| Compound | Case | Method | Remark | Energy difference ΔE relative to the rutile structure [meV per formula unit] |
|---|---|---|---|---|
| TiO2 (α-PbO2 prototype, 16 f.u.) with 1 Pb-for-Ti and 2 Ta-for-Ti substitutions | lowest-energy config. found, stress σ = 0 | HSE06 on r²SCAN+rVV10 geometries | the same calculation in r2SCAN+rVV10 missed its lab check; the rutile cell can't hold a distortion that may lower it; the α-PbO2-type cell is partly reconstructed; these methods wrongly put other TiO2 phases below rutile; the α-PbO2-type cell's phonons weren't tested | -40.5 |
| P-doped anatase TiO2 (4 P on Ti sites and 1 Ti vacancy per 12 formula units) | lowest-energy config. found, stress σ = 0 | DFT-PBEsol | the same calculation in r2SCAN+rVV10 missed its lab check; the rutile cell is partly reconstructed; the anatase cell is partly reconstructed; these methods wrongly put other TiO2 phases below rutile | 77.8 |
| (Y, Cl) co-doped anatase TiO2 (1 Y_Ti + 1 Cl_O in 16 f.u.) | lowest-energy config. found, stress σ = 0 | DFT-PBEsol | the same calculation in r2SCAN+rVV10 missed its lab check; the rutile cell can't hold a distortion that may lower it; these methods wrongly put other TiO2 phases below rutile | -19.0 |
| (Sb, N) co-doped anatase TiO2 (1 Sb_Ti + 1 N_O in 16 f.u.) | lowest-energy config. found, stress σ = 0 | DFT-PBEsol | the same calculation in r2SCAN+rVV10 missed its lab check; these methods wrongly put other TiO2 phases below rutile | -47.4 |